We ran r²SCAN+rVV10 on (C₄H₄N₂)(C₆H₂O₄Cl₂) in P-1, #2 and found that its splitting of the top two valence bands is 0.58 eV. When RbCuC₂ in P4/mmm, #123 is calculated with r2SCAN, the splitting of the top two valence bands is 0.00 eV. When Cs₃La₃CeS₈ in R-3m, #166 is calculated with r²SCAN+rVV10, the splitting of the top two valence bands is 0.00 eV. We ran r²SCAN+rVV10 on Ag₃TaS₄ in P-43m, #215 and found that its splitting of the top two valence bands is 0.00 eV. We ran r2SCAN on Sc₆SeO₁₂ in R-3, #148 and found that its splitting of the top two valence bands is 0.00 eV. When RbLaSeS in R3m, #160 is calculated with r²SCAN+rVV10, the splitting of the top two valence bands is 0.00 eV. When SrCu₂Se₂ in I4/mmm, #139 is calculated with r2SCAN, the splitting of the top two valence bands is 0.00 eV. When barium tellurite (BaTeO₃) in P2₁, #4 is calculated with r2SCAN, the splitting of the top two valence bands is 0.03 eV. We ran r2SCAN on strontium diazide (Sr(N₃)₂) in Fddd, #70 and found that its splitting of the top two valence bands is 0.00 eV. We ran r2SCAN on Ag₂PdO₂ in C2/m, #12 and found that its splitting of the top two valence bands is 0.55 eV. When Ba2ZnSnSe5 in Cmc21 is calculated with r²SCAN+rVV10, the splitting of the top two valence bands is 0.07 eV. When KCaTmBr₆ in P-31c, #163 is calculated with r²SCAN+rVV10, the splitting of the top two valence bands is 0.00 eV. We ran r2SCAN on Ra₃In₂O₅Br₂ in I4/mmm, #139 and found that its splitting of the top two valence bands is 0.00 eV. We ran r2SCAN on Y₆O₅F₈ in C222, #21 and found that its splitting of the top two valence bands is 0.17 eV. When CdClF in R-3m, #166 is calculated with r²SCAN+rVV10, the splitting of the top two valence bands is 0.00 eV. When barium zinc oxide (BaZnO₂) in R-3m, #166 is calculated with r2SCAN, the splitting of the top two valence bands is 0.00 eV. When CsAg2NbCl8 in P-1 is calculated with r²SCAN+rVV10, the splitting of the top two valence bands is 0.76 eV. When diantimony triselenide (Sb₂Se₃) in Fdd2, #43 is calculated with r²SCAN+rVV10, the splitting of the top two valence bands is 0.28 eV. When TmAgP₂Se₆ in P-31c, #163 is calculated with r²SCAN+rVV10, the splitting of the top two valence bands is 0.00 eV. When Ba₃HfTi₂O₉ in P-3m1, #164 is calculated with r2SCAN, the splitting of the top two valence bands is 0.00 eV. We ran r²SCAN+rVV10 on Bi₂TeS₂ in R-3m, #166 and found that its splitting of the top two valence bands is 0.09 eV. When C10H12Br6N4O in Fdd2 is calculated with r²SCAN+rVV10, the splitting of the top two valence bands is 0.00 eV. When AgMg2GaS4 in I-42m is calculated with r2SCAN, the splitting of the top two valence bands is 0.25 eV. When Li₂LaTcN₄ in Pmn2₁, #31 is calculated with r2SCAN, the splitting of the top two valence bands is 0.00 eV.